With r²SCAN, we obtain for SrCaY2Sc4Si4S4 (P21/m, #11) a magnetization M of 0.00 Bohr magnetons per atom.

Calculations on LiTlCu2Cd2In2S8 (Pmm2, #25) with r2SCAN+rVV10 yield a magnetization M of 0.00 Bohr magnetons per atom.

Calculations on BaCuGe (C2/m) with r²SCAN yield a magnetization M of 0.00 Bohr magnetons per atom.

Calculations on niobium(III) oxide (Nb2O3) (R-3, #148) with r²SCAN yield a magnetization M of 0.00 Bohr magnetons per atom.

With r²SCAN, we obtain for Sb4SiS8 (F-43m, #216) a magnetization M of 0.00 Bohr magnetons per atom.

Calculations on TiMo2Al (Fm-3m, #225) with r²SCAN (remark: the magnetic order is undecided) yield a magnetization M of 0.23 Bohr magnetons per atom.

With r²SCAN, we obtain for Ta7B2C6 (P-3m1, #164) a magnetization M of 0.00 Bohr magnetons per atom.

Calculations on Ti3TaO2 (P-6m2, #187) with r²SCAN yield a magnetization M of 0.00 Bohr magnetons per atom.

With r2SCAN+U, we obtain for Y3VO6 (R-3, #148) (remark: the magnetic order is undecided) a magnetization M of 0.20 Bohr magnetons per atom.

With r²SCAN, we obtain for Co15RuAl15B (Cm, #8) a magnetization M of 0.01 Bohr magnetons per atom.

With r²SCAN, we obtain for Cu2Au5In (I4/mmm) a magnetization M of 0.00 Bohr magnetons per atom.

Calculations on silver molybdate (Ag2MoO4) (Fd-3m, #227) with r2SCAN+rVV10 yield a magnetization M of 0.00 Bohr magnetons per atom.